ZnBe4S5 [P2_1, No. 4] / phonons at Γ and the response to a field (r2SCAN) / static relative permittivity supplied to AMSET: 7.5 / effective polar phonon energy: 60 meV
PbSn11N16 [P-4m2, No. 115], temperature: 300, bands: hse06, carriers: electrons, doping: 19 / phonons at Γ and the response to a field (r2SCAN) / static relative permittivity supplied to AMSET: 16.5 / effective polar phonon energy: 73 meV
GeP2 [Pmc2_1, No. 26], temperature: 300, bands: hse06, carriers: holes, doping: 19 / phonons at Γ and the response to a field (r2SCAN) / static relative permittivity supplied to AMSET: 8.6 / effective polar phonon energy: 36 meV